Formula & Space group & Case & Method & Remark & Result \\
\hline
an extra La atom in amorphous Y2O3 & - & Fermi level at mid-gap & PBEsol on r2SCAN geometries & not checked against measurements; a learned potential made the glass & most stable charge state 3 e \\
elemental silicon & Fd$\bar{3}$m & thallium replacing silicon at the Shockley partial of 90° character, Burgers vector 1/6⟨112⟩, line along ⟨110⟩, glide plane (111), core structure: glide set, with the double-period reconstruction, one defect per 15.4 Å of line & HSE06 on r2SCAN geometries & not checked against measurements & most stable charge state (at the core, Fermi level at mid-gap) -1 e; most stable charge state (in the bulk, Fermi level at mid-gap) -1 e; transition level above the bulk valence band (0/-1, at the core) 0.21 eV; transition level above the bulk valence band (0/-1, in the bulk) 0.20 eV \\
carborundum & P6$_{3}$mc & As_Si at the Si core of the vacancy-type Frank partial dislocation, 4H polytype, Burgers vector 1/4[0001], line along ⟨11-20⟩, fault plane (0001), lowest core structure found, one defect per 12.3 Å of line & HSE06 on r2SCAN geometries & not checked against measurements & most stable charge state (at the core, Fermi level at mid-gap) 1 e; most stable charge state (in the bulk, Fermi level at mid-gap) 1 e; transition level above the bulk valence band (+1/0, at the core) 1.62 eV; transition level above the bulk valence band (0/-1, at the core) 1.97 eV \\
germanium & Fd$\bar{3}$m & He on an interstitial site at the Shockley partial with a 30° angle between Burgers vector and dislocation line, Burgers vector 1/6⟨112⟩, line along ⟨110⟩, glide plane (111), core structure: glide set, with its core atoms paired along the line, one defect per 16.1 Å of line & HSE06 on r2SCAN geometries & not checked against measurements; an electronic state is unsure & most stable charge state (at the core, Fermi level at mid-gap) 0.00 e; most stable charge state (in the bulk, Fermi level at mid-gap) 0.00 e \\